Simulation summary

An In atom (bonded to 5 O; 2.75 Å from the defect) at interstitial H (charge +1; as a hydroxyl; nearest metals Ga at 2.3 Å, Ga at 2.5 Å, In at 2.7 Å, In at 2.8 Å and Ga at 3.3 Å) in amorphous In-Ga mixed oxide with a molar In-to-Ga ratio of 1:1 was studied in r²SCAN (remark: such values missed their lab check, which had only other elements; a learned potential made the glass; includes a lasting rearrangement of the glass), where its quadrupole coupling constant C_Q of ¹¹⁵In equals 127 MHz and its electric-field-gradient (EFG) asymmetry η equals 0.41.
Within LAK on r2SCAN geometries, an In atom (bonded to 6 O at 2.09 to 2.31 Å) in amorphous In-Ga mixed oxide with a molar In-to-Ga ratio of 3:1 (melt-quench model no. 6, without defects) (remark: such values missed their lab check, which had only other elements; a learned potential made the glass) is found to have a quadrupole coupling constant C_Q of ¹¹⁵In of 215 MHz.
Within LAK on r2SCAN geometries, an In atom (bonded to 5 O at 2.01 to 2.27 Å) in amorphous In-Ga-Zn oxide (In:Ga:Zn = 3:1:1) (defect-free, quenched sample 7) (remark: such values missed their lab check, which had only other elements; a learned potential made the glass) is found to have a quadrupole coupling constant C_Q of ¹¹⁵In of -228 MHz.
Within LAK on r2SCAN geometries, an In atom (bonded to 6 O at 2.13 to 2.27 Å) in amorphous In-Zn mixed oxide with a molar In-to-Zn ratio of 2:1 (melt-quench model no. 4, without defects) (remark: such values missed their lab check, which had only other elements; a learned potential made the glass) is found to have a quadrupole coupling constant C_Q of ¹¹⁵In of 189 MHz.
An In atom (with a share of the trapped electrons; neighbours O at 2.16, 2.20 and 2.28 Å; nearest metal Ga at 2.83 Å; 2.54 Å from the defect) at interstitial H (charge -1; as a hydroxyl; nearest metals Ga at 2.4 Å, Ga at 2.5 Å, In at 2.5 Å, Ga at 3.3 Å and Ga at 3.5 Å) in amorphous oxide with a metal composition of In:Ga:Zn = 1:4:1 was studied in LAK on r2SCAN geometries (remark: such values missed their lab check, which had only other elements; a learned potential made the glass; the structure isn't a minimum in HSE06; metals trap two of the electrons, and in HSE06 such forms are almost never as stable as charge +1; includes a lasting rearrangement of the glass), where its quadrupole coupling constant C_Q of ¹¹⁵In equals -270 MHz and its electric-field-gradient (EFG) asymmetry η equals 0.43.
Within HSE06 on r2SCAN geometries, an In atom (bonded to 5 O; 2.55 Å from the defect) at an O vacancy holding one H (charge +1; as H on metal; the missing O was bonded to 3 Ga; nearest metals Ga at 1.6 Å, Ga at 2.8 Å, Ga at 2.9 Å, In at 3.1 Å and Ga at 3.5 Å) in amorphous In-Ga oxide (In:Ga = 1:2) (remark: such values missed their lab check, which had only other elements; a learned potential made the glass) is found to have a quadrupole coupling constant C_Q of ¹¹⁵In of 352 MHz.
Within r2SCAN with semicore states, an In atom (bonded to 6 O at 2.08 to 2.35 Å) in amorphous oxide with a metal composition of In:Ga:Zn = 2:3:1 (melt-quench model no. 3, without defects) (remark: such values missed their lab check, which had only other elements; a learned potential made the glass) is found to have a quadrupole coupling constant C_Q of ¹¹⁵In of 219 MHz.
An In atom (bonded to 6 O at 2.07 to 2.31 Å) in amorphous In-Zn mixed oxide with a molar In-to-Zn ratio of 1:1 (melt-quench model no. 6, without defects) was studied in LAK on r2SCAN geometries (remark: such values missed their lab check, which had only other elements; a learned potential made the glass), where its quadrupole coupling constant C_Q of ¹¹⁵In equals -213 MHz.
Within LAK on r2SCAN geometries, an In atom (bonded to 6 O at 2.10 to 2.24 Å) in amorphous oxide with a metal composition of In:Ga:Zn = 3:2:1 (melt-quench model no. 4, without defects) (remark: such values missed their lab check, which had only other elements; a learned potential made the glass) is found to have a quadrupole coupling constant C_Q of ¹¹⁵In of 169 MHz.
An In atom (bonded to 6 O at 2.13 to 2.39 Å) in amorphous oxide with a metal composition of In:Ga:Zn = 1:1:2 (melt-quench model no. 8, without defects) was studied in r2SCAN with semicore states (remark: such values missed their lab check, which had only other elements; a learned potential made the glass), where its quadrupole coupling constant C_Q of ¹¹⁵In equals 139 MHz.
An In atom (neighbours O at 2.07, 2.14, 2.17 and 2.23 Å; H at 1.97 Å; nearest metal Zn at 3.22 Å; 1.97 Å from the defect) at an O vacancy holding one H (charge +1; as H on metal; the missing O was bonded to 2 In and 1 Ga; nearest metals In at 2.1 Å, In at 2.3 Å, Ga at 2.7 Å, Zn at 3.0 Å and Ga at 3.2 Å) in amorphous oxide with a metal composition of In:Ga:Zn = 2:1:3 was studied in LAK on r2SCAN geometries (remark: such values missed their lab check, which had only other elements; a learned potential made the glass; includes a lasting rearrangement of the glass), where its quadrupole coupling constant C_Q of ¹¹⁵In equals 220 MHz and its electric-field-gradient (EFG) asymmetry η equals 0.18.
An In atom (with a share of the trapped electrons; neighbours O at 2.16, 2.25, 2.27 and 2.28 Å; nearest metal Zn at 2.72 Å; 1.8 Å from the defect) at an O vacancy (charge 0; the missing O was bonded to 2 In and 2 Zn; nearest metals Zn at 1.4 Å, In at 1.8 Å, Zn at 2.3 Å, In at 3.1 Å and Zn at 3.2 Å) in amorphous oxide with a metal composition of In:Ga:Zn = 1:3:2 was studied in r²SCAN (remark: such values missed their lab check, which had only other elements; a learned potential made the glass), where its quadrupole coupling constant C_Q of ¹¹⁵In equals -319 MHz and its electric-field-gradient (EFG) asymmetry η equals 0.85.
An In atom (neighbours O at 2.04, 2.09, 2.30 and 2.37 Å; H at 1.73 Å; nearest metal In at 3.34 Å; 1.73 Å from the defect) at an O vacancy holding two H (charge 0; as two H on metals; the missing O was bonded to 3 In; nearest metals In at 1.9 Å, In at 2.1 Å, In at 2.3 Å, In at 3.1 Å and Ga at 3.4 Å) in amorphous oxide with a metal composition of In:Ga:Zn = 2:1:1 was studied in r²SCAN (remark: such values missed their lab check, which had only other elements; a learned potential made the glass), where its quadrupole coupling constant C_Q of ¹¹⁵In equals -379 MHz and its electric-field-gradient (EFG) asymmetry η equals 0.85.
Within LAK on r2SCAN geometries, an In atom (bonded to 6 O; to 5 O without the defect; 2.72 Å from the defect) at interstitial H (charge -1; as a hydroxyl; nearest metals Zn at 2.4 Å, In at 2.6 Å, In at 2.7 Å, In at 3.0 Å and In at 3.3 Å) in amorphous oxide with a metal composition of In:Ga:Zn = 4:1:1 (remark: such values missed their lab check, which had only other elements; a learned potential made the glass; metals trap two of the electrons, and in HSE06 such forms are almost never as stable as charge +1; includes a lasting rearrangement of the glass) is found to have a quadrupole coupling constant C_Q of ¹¹⁵In of -113 MHz.
An In atom (bonded to 5 O at 2.05 to 2.50 Å) in amorphous In-Zn oxide (In:Zn = 5:1) (defect-free, quenched sample 7) was studied in r2SCAN with semicore states (remark: such values missed their lab check, which had only other elements; a learned potential made the glass), where its quadrupole coupling constant C_Q of ¹¹⁵In equals 206 MHz.
An In atom (with a share of the trapped electrons; neighbours O at 2.16, 2.21, 2.25 and 2.45 Å; nearest metal In at 2.89 Å; 2.93 Å from the defect) at interstitial H (charge -1; as a hydroxyl; nearest metals Zn at 2.4 Å, Zn at 2.9 Å, In at 2.9 Å, Zn at 2.9 Å and In at 3.0 Å) in amorphous In-Zn mixed oxide with a molar In-to-Zn ratio of 1:3 was studied in HSE06 on r2SCAN geometries (remark: such values missed their lab check, which had only other elements; a learned potential made the glass; it may ionize in a larger cell; metals trap two of the electrons, and in HSE06 such forms are almost never as stable as charge +1; includes a lasting rearrangement of the glass; the sign means little, as η is near 1), where its quadrupole coupling constant C_Q of ¹¹⁵In equals -146 MHz and its electric-field-gradient (EFG) asymmetry η equals 0.94.